DFT results

We ran r2SCAN on the 14 non-hydroxyl O atoms (those within 4 Å of the defect) at an O vacancy holding two H (charge +2; as one H on metal and a hydroxyl; the missing O was bonded to 4 In; nearest metals In at 2.3 Å, In at 2.3 Å, In at 2.3 Å, In at 2.6 Å and Ga at 3.6 Å) in amorphous InGaZnO4 of low density (5.53 g/cm³) (remark: not checked against measurements; a learned potential made the glass; without the cell's charged background, about 0.2 eV higher per unit of positive charge) and found that its mean initial-state O 1s core-level shift (CLS) in binding energy vs. the same atoms without the defect is 0.29 eV.